DFT results

[rev-vdW-DF2] pristine (111) facet of Cu, ordered monolayer of the phosphonic acid C4H11O3P (R-PO(OH)2 → RPO3* + H2, R = butyl), 4.55 molecules per nm², 1 per cell (remark: this kind of calculation missed its lab check): adlayer thickness from the outermost atom of the uncoated surface to that of the adsorbates, disregarding hydrogen = 7.0 angstrom